{"formula": "cubic ScPdAuZn", "sg": "No. 216", "case": "neutral Sc_Pd, 32-atom cell, μ_i = μ_i(pure element)", "xc": "r2SCAN+SOC", "defect formation energy [eV]": 1.33}
{"formula": "tetragonal BaMg2AuSi", "sg": "No. 107", "xc": "DFT-PBEsol", "elastic constant C33 [GPa]": 86.59, "elastic constant C44 [GPa]": 33.50, "Poisson's ratio (Hill average)": 0.265, "longitudinal speed of sound in a polycrystal [km/s]": 4.098, "transverse speed of sound in a polycrystal [km/s]": 2.317, "elastic Debye temperature [K]": 266.6}